Simulation summary

Within CHGNet 0.3.0 (machine-learned potential), MgMoF6 (space group P-31c) (+0.8% biaxial strain in the (0001) plane) is found to have a strain energy of 0.253 meV atom⁻¹ and an average of the two in-plane principal stresses (tension taken as positive) of 0.373 GPa.
cubic molybdenum monocarbide (MoC) (space group F-43m) was studied in DFT (LDA) (remark: doubtful: it includes the strain energy of another functional's geometry), where its relative energy E<sub>rel</sub> vs. the WC-type polymorph equals 701.1 meV atom⁻¹.
hexagonal Co1 Ge1 Ti1 (space group P-62m) was studied in DFT (LDA), where its average DOS within approximately ±0.2 eV of the Fermi level equals 0.934 states/eV per atom and its largest local magnetic moment (spin contribution) equals 0.000 μ_B.
Within PET-OMat-S (machine-learned potential), cubic Nb1 Ru1 (space group Pm-3m) (using the VRu cell parameters) is found to have a shear modulus (VRH average) of 57.50 GPa, a VRH Young's modulus of 165.7 GPa, a stiffness matrix element C11 of 484.9 GPa, a stiffness matrix element C12 of 454.6 GPa, a stiffness matrix element C44 of 128.0 GPa and a Poisson's ratio from the Hill-averaged bulk and shear moduli of 0.441.